Simulation summary

The reaction O-H* + Mo(NtBu)2(NMe2)2 → O-Mo(NtBu)(NHtBu)(NMe2)2* (Mo(NtBu)2(NMe2)2 = bis(tert-butylimido)bis(dimethylamido)molybdenum) on amorphous SiO₂ with a methylated surface, used as a model of SiOCH, having 2.8 Si-CH₃ and 1.4 OH per square nanometer (1.45 nm² supercell) was studied in rev-vdW-DF2//r²SCAN+rVV10 (remark: not checked against measurements; one patch of a glass that a learned potential made; the slab may have a lower form), where its ΔE, separated reactants → adsorbed products equals -1.12 eV. Within optB88-vdW//rev-vdW-DF2, the reaction CCH2CH2CCCHCHC* → CCH2CH2C* + CCHCHC* on Ru(0001) (remark: not checked against measurements) is found to have a ΔE_rxn (species adsorbed separately) of -0.41 eV. Within RPBE//rev-vdW-DF2, Cl atom transfer from adsorbed Al(C₂H₅)Cl to the Al-terminated Al₃Ta(110) surface, leaving Al(C₂H₅)* (remark: this method puts whole depositions too far uphill) is found to have a ΔE_rxn (species adsorbed separately) of 0.37 eV. SiCl₂CH₂CHCH₂* → CH₂CHCH₂* + SiCl₂* on Si-terminated NiSi₂(111) was studied in RPBE//rev-vdW-DF2 (remark: not checked against measurements), where its ΔE_rxn (species adsorbed separately) equals 0.42 eV. the reaction Mo(NH3)(CO)2* → Mo(NH2)(CO)2* + H* on Mo/N-terminated β-Mo2N(001) was studied in RPBE//rev-vdW-DF2 (remark: this method puts whole depositions too far uphill; the surface itself rearranges), where its ΔE_rxn (species adsorbed separately) equals -0.49 eV. Within r²SCAN+rVV10//rev-vdW-DF2, bond scission in adsorbed NCCN to give 2 CN* on Rh(211) (remark: not checked against measurements; the slab's lower magnetic state isn't used) is found to have a ΔE_rxn (species adsorbed separately) of -1.99 eV. SiCl₂SiCl₃* → SiCl₃* + SiCl₂* on Ni/Si-terminated NiSi(111) was studied in RPBE//rev-vdW-DF2 (remark: not checked against measurements), where its ΔE_rxn (species adsorbed separately) equals -0.76 eV. H atom transfer from adsorbed N(CH₃)₂ to the Si-terminated Mo₃Si(110) surface, leaving CH₃NCH₂* was studied in rev-vdW-DF2 (remark: not checked against measurements), where its ΔE_rxn (species adsorbed separately) equals 0.37 eV. Within HSE06-D3(BJ)//r²SCAN+rVV10, the reaction SiH2Cl* → SiHCl* + H* (decomposition of an adsorbed fragment; the group's H moves to a surface Ge atom that is bonded to its site, and its Si atom bonds to a surface Ge atom that is bonded to its site) at neighbouring atoms of two dimers in one row (Ge-SiH2Cl and Ge-Cl) on Ge(001) 2×1 surface without co-adsorbates (2.56 nm² surface cell) (remark: not checked against measurements; a state with two lone dangling bonds may have a lower, spin-polarized form) is found to have an E_rxn of 0.20 eV. Within optB88-vdW//rev-vdW-DF2, SiHF₂(ads) → SiF₂(ads) + H(ads) on the Mo(111) surface (remark: not checked against measurements) is found to have a ΔE_rxn (species adsorbed separately) of -0.12 eV. The reaction Ru(chd)(CO)3 → Ru(chd)(CO)2* + CO* (Ru(chd)(CO)3 = tricarbonyl(1,3-cyclohexadiene)ruthenium) at a full inhibitor layer of pyridine (bound by pyridine → C5H4N* + ½ H2; 4.5 per nm²) on clean (100)-oriented TiN surface (1.78 nm² supercell) was studied in rev-vdW-DF2//r²SCAN+rVV10 (remark: not checked against measurements), where its ΔE, separated reactants → adsorbed products equals 1.16 eV. CH_ad → C_ad + H_ad on the (0001) surface of Co was studied in RPBE//rev-vdW-DF2 (remark: not checked against measurements), where its ΔE_rxn (species adsorbed separately) equals 0.44 eV. Within optB88-vdW//rev-vdW-DF2, surface decomposition of SiBrI₃* to SiI₃* + Br* on the Si termination of tetragonal-phase WSi₂(112) (remark: not checked against measurements; an adsorbate has partly split) is found to have a ΔE_rxn (species adsorbed separately) of -0.38 eV. CH₃NH₂* → CH₃* + NH₂* on Hf/N-terminated HfN(100) was studied in rev-vdW-DF2 (remark: not checked against measurements; the program warned about an electronic state), where its ΔE_rxn (species adsorbed separately) equals -0.98 eV. Within r²SCAN+rVV10//rev-vdW-DF2, the reaction Pt(MeCp)(CH3)* → Pt(CH3)* + (MeCp)* on Pt(111) (remark: this method puts whole depositions too far uphill) is found to have a ΔE_rxn (species adsorbed separately) of -0.19 eV. Within optB88-vdW//rev-vdW-DF2, CH₂CH* → CH₂* + CH* on Si-terminated CoSi₂(111) (remark: not checked against measurements) is found to have a ΔE_rxn (species adsorbed separately) of 0.96 eV.